| Crystal | Space group | Case | Theory | Remark | Result |
|---|---|---|---|---|---|
| lanthanum tantalum oxynitride (LaTaON₂) | Fmmm | - | r2SCAN + SOC | The undoped crystal's own electrons and holes change the coefficient by 10 μV/K or more up to 10¹⁹ per cm³ at 900 K, and the second set's often at heavier doping and lower temperature too. Those values hang on the gap, and on giving electrons and holes the same relaxation time. r2SCAN usually makes a gap too narrow. HSE06 gives these bands a gap of 1.60 eV | undoped Seebeck coefficient (a, 600 K) -824 μV/K; undoped Seebeck coefficient (a, 900 K) -588 μV/K; undoped Seebeck coefficient (b, 600 K) -257 μV/K; undoped Seebeck coefficient (b, 900 K) -188 μV/K; undoped Seebeck coefficient (c, 600 K) -482 μV/K; undoped Seebeck coefficient (c, 900 K) -336 μV/K |
| Ni₃PtO₂(BO₃)₂ | C2/m | at 600 K | r2SCAN+U | - | lattice thermal conductivity 10 W/(m K); isotopically pure lattice thermal conductivity 10 W/(m K); lattice thermal conductivity in 100 nm grains 6.9 W/(m K); lattice thermal diffusivity 2.8 mm²/s; isochoric heat capacity 3.74 MJ/(m³ K); heat capacity weighted anharmonic linewidth percent of frequency 2.3 |
| BaGd₂PtO₅ | P4/mbm | - | r2SCAN and HSE06 | - | strongest infrared line 590 cm-1; strongest infrared line's intensity 1546 km/mol; total infrared intensity 7162 km/mol; highest polar longitudinal frequency 712 cm-1 |
| K2Zn(NH2)4 | P-1 | holes | r2SCAN + SOC | - | highest power factor over relaxation time (300 K) 8.9 ×10¹⁰ W/(m K² s); highest power factor over relaxation time (600 K) 13 ×10¹⁰ W/(m K² s); highest power factor over relaxation time (900 K) 13 ×10¹⁰ W/(m K² s) |
| BeSnAsP | I212121 | - | r2SCAN meta-GGA | signs depend on the cell's orientation | electrons' part of the Pockels coefficient (r63) 1.26 pm/V; electrons' part of the Pockels coefficient (r52) 1.34 pm/V; electrons' part of the Pockels coefficient (r41) 1.35 pm/V |
| BaCa₃Si₁₀O₆N₁₂ | P1 | p-type transport | HSE06 + SOC | - | highest power factor over relaxation time (300 K) 6.0 ×10¹⁰ W/(m K² s); highest power factor over relaxation time (600 K) 10 ×10¹⁰ W/(m K² s); highest power factor over relaxation time (900 K) 12 ×10¹⁰ W/(m K² s) |
| Ca₂Nb₃O₈ | C2/m | - | PBEsol+U | - | static dielectric constant 19.0 |
| Ag₃TaTe₄ | P-43m | - | HSE06 + SOC | - | undoped Seebeck coefficient (900 K) 517 μV/K |
| lead dithiocyanate (Pb(SCN)₂) | C2/c | - | r2SCAN+rVV10 | - | vibrational free energy (50 K) 81 meV/atom; vibrational free energy (100 K) 77 meV/atom; vibrational free energy (200 K) 60 meV/atom; vibrational free energy (298 K) 34 meV/atom; vibrational free energy (600 K) -79 meV/atom; vibrational free energy (1000 K) -281 meV/atom |
| K₂CuAs | Cmcm | conduction electrons | HSE06 + SOC | - | Seebeck coefficient at 300 K (doping 1e+18 per cm³) -407 μV/K; Seebeck coefficient at 300 K (doping 1e+19 per cm³) -218 μV/K; Seebeck coefficient at 300 K (doping 1e+20 per cm³) -85 μV/K; Seebeck coefficient at 300 K (doping 1e+21 per cm³) -26 μV/K |
| Mg₂In₂SeS₄ | P-3m1 | - | r2SCAN and r2SCAN+rVV10 | - | static dielectric constant 10.9 |
| CdZnTe2 | P3m1 | electrons | HSE06 + SOC | - | highest power factor over relaxation time (300 K) 1.3 ×10¹⁰ W/(m K² s); highest power factor over relaxation time (600 K) 3.6 ×10¹⁰ W/(m K² s); highest power factor over relaxation time (900 K) 6.7 ×10¹⁰ W/(m K² s) |
| Bi₂SeS₂ | Immm | - | HSE06 + SOC | - | undoped Seebeck coefficient (a, 300 K) -176 μV/K; undoped Seebeck coefficient (a, 600 K) -235 μV/K; undoped Seebeck coefficient (a, 900 K) -226 μV/K; undoped Seebeck coefficient (b, 300 K) 112 μV/K; undoped Seebeck coefficient (b, 600 K) 81 μV/K; undoped Seebeck coefficient (b, 900 K) 55 μV/K |
| La2NiAlO6 | C2/m | - | r2SCAN+U | - | highest phonon frequency 728 cm-1; mean phonon frequency 338 cm-1; Debye temperature of the mean phonon frequency 648 K; widest phonon gap 0 cm-1; zero point energy 62.8 meV/atom; isochoric specific heat at 298 K 0.426 J/(g K) |
| Gd₃CuO₆ | P-1 | - | r2SCAN meta-GGA | has imaginary modes | most imaginary phonon frequency -34 cm-1; highest phonon frequency 653 cm-1; highest longitudinal phonon frequency at gamma 649 cm-1 |
| rhombohedral scandium trifluoride | R-3c | - | r2SCAN meta-GGA | - | rms displacement along one axis at 298 K (Sc) 0.083 Å; rms displacement along one axis at 298 K (F) 0.144 Å |
| KGd(CO₃)₂ | C2/c | - | r2SCAN and HSE06 | - | static dielectric constant 7.8 |
| Ca₅MnS₆ | C2/m | at 300 K | r2SCAN meta-GGA | - | cubic forces at classical thermal displacements percent of harmonic 17; four phonon percent of heat carrying phonons scattering 20 |
| Nd₂NiO₄ | P4₂/ncm | - | r2SCAN+U | - | rms displacement along one axis at 0 K (Nd) 0.032 Å; rms displacement along one axis at 0 K (Ni) 0.038 Å; rms displacement along one axis at 0 K (O) 0.059 Å |
| RbFeS₂ | C2/c | - | r2SCAN+rVV10 | - | rms displacement along one axis at 298 K (Rb) 0.151 Å; rms displacement along one axis at 298 K (Fe) 0.118 Å; rms displacement along one axis at 298 K (S) 0.135 Å |
| LaWO₄Cl | Pnma | - | r2SCAN meta-GGA | - | cohesive energy with spin-orbit coupling 6.32 eV/atom |
| Li4Ta3NbO12 | R3 | - | r2SCAN meta-GGA | - | spontaneous polarisation 66.6 μC/cm²; switching barrier upper bound 17.5 meV/atom; polar well depth upper bound 17.5 meV/atom; ideal switching field upper bound 9.3 MV/cm; non-polar reference's energy above the crystal 17.5 meV/atom |
| Rb₂TlBi | P2₁/m | at 300 K | r2SCAN+rVV10 | - | median speed (heat carriers along the best direction) 0.98 km/s; median lifetime (heat carriers along the best direction) 9.0 ps |
| BaAg₂VS₄ | I222 | - | r2SCAN meta-GGA | - | mean phonon frequency (Ag) 71 cm-1; mean phonon frequency (Ba) 75 cm-1; mean phonon frequency (V) 252 cm-1; mean phonon frequency (S) 211 cm-1 |